DFT results

Q: What does GGA-PBEsol give for Nb2CN (R-3m, No. 166) (biaxial ε∥ = +0.75%, (10-10) plane)?
A: The cell parameter a is 3.122 Å, the length of lattice vector c is 15.45 Å, the crystal density is 8.043 g/cm³, the average nearest-neighbor distance is 2.188 Å, the shortest N–neighbor distance in the first coordination shell is 2.267 Å and the maximum first-shell N–neighbour separation r_max is 2.279 Å.

Task: estimate the GGA-PBEsol result for DyNbS4 (I-4m2, No. 119).
Answer: cell parameter a 5.009 Å, length of lattice vector c 11.18 Å, crystal density 4.542 g/cm³, average nearest-neighbor distance 2.455 Å, shortest Dy–neighbor distance in the first coordination shell 2.536 Å and maximum first-shell Dy–neighbour separation r_max 2.725 Å